## EI fragmentation of gaseous Sn(SH) to Sn⁺ (Sn(SH) + e⁻ → Sn⁺ + SH + 2e⁻)
B2GP-PLYP-D3(BJ)//ωB97X-D3(BJ) results
remark: not checked against measurements
thermodynamic threshold energy at 0 K: 10.05 eV

## the gas-phase dissociative ionization e⁻ + SiMe3(NHMe) → SiMe2(NHMe) + CH3⁺ + 2 e⁻
CCSD(T)//ωB97X-D3(BJ) results
remark: not checked against measurements
thermodynamic threshold energy at 0 K: 13.69 eV

## the gas-phase dissociative ionization e⁻ + Te(NH2)(NEtMe) → Te(NEtMe)⁺ + NH2 + 2 e⁻
CCSD(T)//ωB97X-D3(BJ) results
remark: not checked against measurements; a ground state's spin is unsure
thermodynamic threshold energy at 0 K: 9.49 eV

## gas-phase dissociative ionization e⁻ + RuMeCl3 → RuMeCl2⁺ + Cl + 2 e⁻
ωB97M-V//ωB97X-D3(BJ) results
remark: not checked against measurements; a ground state's spin is unsure
thermodynamic threshold energy at 0 K: 11.72 eV

## gas-phase reaction e + Si(CF3)Cl → CF3⁺ + SiCl + 2e
B2GP-PLYP-D3(BJ)//ωB97X-D3(BJ) results
remark: not checked against measurements
thermodynamic threshold energy at 0 K: 11.91 eV

## gas-phase ion-pair formation e⁻ + SnH2(OMe)2 → SnH(OMe)2⁺ + H⁻ + e⁻
ωB97M-V//ωB97X-D3(BJ) results
remark: not checked against measurements
thermodynamic threshold energy at 0 K: 9.67 eV

## gas-phase dissociative electron attachment e⁻ + SiMe(OH)3 → Si(OH)3⁻ + CH3
CCSD(T)//ωB97X-D3(BJ) results
remark: not checked against measurements
thermodynamic threshold energy at 0 K: 2.79 eV

## the gas-phase dissociative electron attachment e⁻ + Cu(nacnac)(NH3) → Cu(NH3)⁻ + nacnac, nacnac: N,N'-dimethyl-2,4-pentanediiminato
PBE0-D3(BJ)//ωB97X-D3(BJ) results
remark: not checked against measurements
thermodynamic threshold energy at 0 K: 3.27 eV

## gas-phase dissociative electron attachment e⁻ + Se(NMe2)(OH) → Se(NMe2)⁻ + OH
ωB97M-V//ωB97X-D3(BJ) results
remark: not checked against measurements
thermodynamic threshold energy at 0 K: 1.17 eV

## PbH2⁻ + H dissociation channel of electron attachment to an isolated PbH3 molecule
r2SCAN-D4//ωB97X-D3(BJ) results
remark: not checked against measurements
thermodynamic threshold energy at 0 K: 0.28 eV

## EI fragmentation of gaseous Y(NH2) to Y⁺ (Y(NH2) + e⁻ → Y⁺ + NH2 + 2e⁻)
CCSD(T)//ωB97X-D3(BJ) results
remark: not checked against measurements; a ground state's spin is unsure
thermodynamic threshold energy at 0 K: 10.47 eV

## gas-phase DEA reaction RuF(CO) + e⁻ → Ru(CO) + F⁻
PBE0-D3(BJ)//ωB97X-D3(BJ) results
remark: not checked against measurements
thermodynamic threshold energy at 0 K: 1.04 eV